Calculated properties

Compound  Symmetry  System  Theory  Remark  Result
wurtzite GaN  P63mc  Fe on Ga's site next to interstitial F, net spin 3 μB at charge +1 and 4 μB at charge 0, in a metastable form at charge 0  HSE06 + one-dimensional multiphonon theory  the same atoms are lower as another defect; may be a broken-symmetry spin state; the pair isn't bound at some charges; such values missed their lab check badly, and real capture can be far faster  hole capture cross section by direct multiphonon emission at 300 K for the defect in charge state 0 5.3e-15 cm²; hole capture cross section by direct multiphonon emission at 150 K for the defect in charge state 0 5e-15 cm²; hole capture cross section by direct multiphonon emission at 450 K for the defect in charge state 0 5.4e-15 cm²; direct multiphonon hole capture coefficient at 300 K for the defect in charge state 0 5.4e-08 cm³/s; apparent activation energy E_σ for hole capture at charge 0, from the cross-section near 300 K 0.00 eV
diamond cubic silicon  -  C_Si-Fe_i complex, μ_tot(q = +1) = 3 μB, μ_tot(q = 0) = 2 μB, q = +1 in a metastable atomic configuration  HISS + one-dimensional multiphonon theory with HSE06 coupling  the pair isn't bound at some charges; other routes probably dominate; such values missed their lab check badly, and real capture can be far faster  direct multiphonon electron capture cross-section at 300 K, charge state +1 1e-14 cm²
monoclinic hafnium oxide  -  S_O-H_i complex, O site type: 3 × Hf at mean 2.08 Å, spin polarization 0 μB at q = +3 and 1 μB at q = +2  HISS + one-dimensional multiphonon theory with HSE06 coupling  it has rearranged away from the named sites; a lower electronic state was found; one charge is never the lowest (negative U); the host also self-traps holes; other routes probably dominate; the repulsion is overstated; such values missed their lab check badly, and real capture can be far faster  hole capture cross section by direct multiphonon emission at 300 K for the defect in charge state +2 8.4e-22 cm²
4H-silicon carbide  -  Ge_Si-H_i complex, at the k site of the Si sublattice, magnetization 0 μB (charge state +1) and 1 μB (charge state 0), metastable geometry in charge state +1  r2SCAN + one-dimensional multiphonon theory with HSE06 coupling  a lower electronic state was found; one charge is never the lowest (negative U); one vibration describes it poorly; such values missed their lab check badly, and real capture can be far faster  hole capture cross section by direct multiphonon emission at 300 K for the defect in charge state 0 1e-16 cm²